When gaseous Sr(OiPr)2 is calculated with PBE0-D3(BJ), the Sr-O distance (centre to ligand) is 2.152 Å, the intrinsic atomic orbital charge on the central Sr is 1.92 e and the Bader charge on the central Sr is 1.64 e.
When gaseous Sr(OH)⁻ (singlet, anion of: hydroxostrontium) is calculated with ωB97X-D3(BJ), the Sr-O distance is 2.184 Å.